Calculated properties

Ti3AgTe6 (R-3), (11-20) surface, 6.6 Å film by HSEsol (remark: doubtful: it includes the strain energy of another functional's geometry) -> surface energy 0.48 J m-2